Calculated properties

With B3LYP-D4/C-PCM, we obtain for the intermediate minimum along the reaction coordinate for Sc–O scission by HF in the water-solvated Sc2O3 model cluster Sc(OH)F(H2O)-OSc(OH)2(H2O) (3 further explicit waters, etchant at 1 mol/L, a path on which the metal first binds the new group; at this point: with the bond whole and a new group other than water on the metal) a length of the Sc–O bond to the leaving group of 2.137 Å.

Calculations on the first transition state (TS1) for aqueous Sc-O scission in the Sc2O3 model cluster ScF2(H2O)-OSc(OH)2(H2O) by HF in the presence of H3O⁺ (3 further explicit waters, etchant at 1 mol/L, its parts already together, a path on which the metal first binds the new group; at this point: Sc-F forms) with B3LYP-D4/C-PCM yield a length of the Sc–O bond to the leaving group of 2.053 Å, a magnitude of the imaginary frequency ν‡ of 96 1/cm, a length of the forming Sc–F bond of 2.960 Å and an angle between the forming bond and the leaving-group bond of 86 degrees.

With B3LYP-D4/C-PCM, we obtain for the first activated complex formed as HCl splits the scandium–oxygen bond of Sc(OH)F(H2O)-OSc(OH)2(H2O) (a cluster mimicking Sc2O3) in aqueous solution (3 further explicit waters, etchant at 1 mol/L, its parts already together, a path on which the metal first binds the new group; at this point: Sc-Cl forms) (remark: the vibrations don't confirm a saddle) a length of the Sc–O bond to the leaving group of 2.086 Å, a magnitude of the imaginary frequency ν‡ of 29 1/cm, a length of the forming Sc–Cl bond of 3.617 Å and an angle between the forming bond and the leaving-group bond of 87 degrees.

With B3LYP-D4/C-PCM, we obtain for the intermediate minimum along the reaction coordinate for Sc–O scission by H3PO4 in the water-solvated Sc2O3 model cluster Sc(OH)2(H2O)-OSc(OH)2(H2O) (3 further explicit waters, etchant at 1 mol/L, a path on which the metal first binds the new group; at this point: with the bond whole and a new group other than water on the metal) a length of the Sc–O bond to the leaving group of 2.132 Å.

Calculations on gaseous Sc(OH)⁻ (doublet, anion of: hydroxoscandium) with ωB97X-D3(BJ) yield a Sc–O distance of 1.932 Å.

Calculations on gaseous Sc(acac)3 (acac: acetylacetonato) with PBE0-D3(BJ) yield a d(Sc-O), centre to ligand of 2.088 Å, an IAO net atomic charge on the central scandium atom of 1.48 e and a net Bader charge on the Sc center of 2.22 e.

Calculations on gaseous ScOBr⁻ (doublet, anion of: bromooxoscandium) with ωB97X-D3(BJ) yield a Sc–O distance of 1.691 Å, a Sc–Br distance of 2.602 Å and a Br–Sc–O valence angle of 121 degrees.

With B3LYP-D4/C-PCM, we obtain for transition state 1 of the Sc(OH)2(H2O)-OSc(OH)2(H2O) + HF2⁻ reaction in water (Sc–O scission, cluster model of Sc2O3) (3 further explicit waters, etchant at 1 mol/L, a path on which the metal first binds the new group; at this point: Sc-F forms) a length of the Sc–O bond to the leaving group of 2.097 Å, a magnitude of the imaginary frequency ν‡ of 126 1/cm, a length of the forming Sc–F bond of 2.719 Å and an angle between the forming bond and the leaving-group bond of 62 degrees.